- TiSn3S7Se, neutral Vac(Sn) center (next to 5 S and 1 Se) in a sheet, calculated in a cell of 36 atoms: revPBE (remark: doubtful) CBM depth below vacuum 5.40 eV
- LiOH (P4/nmm), two-dimensional structure, thickness of 3 layers: PBEsol+D3(BJ) CBM depth below vacuum 0.97 eV
- SnSiO4 (Cmmm), (010) surface, 13.0 Å film: HSE06@PBE CBM depth below vacuum 5.54 eV
- CuPt-ordered In2PAs (R3m), (11-20) surface, 6.3 Å film: GGA-PBEsol CBM depth below vacuum 4.61 eV